DFT results

| Formula | Symmetry | Case | Method | Remark | Result |
|---|---|---|---|---|---|
| Nb6CN2 | P-3m1, trigonal | -2% biaxial strain parallel to (0001) | AM05 | doubtful: the average over energy may be far from the value at the Fermi level itself, and can even change the other way | DOS near E_F (about ±0.2 eV) 0.444 states/eV per atom |
| Ge3SiO8 | R-3 | on the lattice of Sn3SiO8 | DFT (PBEsol) | - | mean distance to the closest neighbouring atom 1.950 angstrom; Ge-site bond length averaged over the 6 nearest neighbours 2.060 angstrom |
| GeSi2O6 | C222, orthorhombic | +3% biaxial strain parallel to (001) | DFT (r2SCAN) | doubtful | harmonic mean of the directional hole effective masses 2.886 m₀ |
| Cd2ZnTe3 | Imm2 | - | DFT (PBEsol) | - | θ_D from elastic constants 177.7 K |
| HfZr2TiO8 | I-42m, tetragonal | - | DFT (r2SCAN) | - | atomic volume 11 Å3/atom |
| Ba2BiTaO6 | Pmm2, orthorhombic | - | MACE-MPA-0 (machine-learned potential) | - | formation enthalpy -2.6 eV per atom |
| KMgSb | P4/nmm, tetragonal | at the lattice parameters of KMgBi | GW (G0W0@PBE) | - | calculated minimum direct band gap 1.750 eV |
| Cu2In2O5 | P63/mmc, hexagonal | - | DFT (PBE) | - | theoretical density 6.154 g/cm^3; mean distance to the closest neighbouring atom 2.031 angstrom; lattice parameter along the a axis 3.499 angstrom; unit cell dimension c 22.23 angstrom; Cu-site bond length averaged over the 4 nearest neighbours 2.036 angstrom |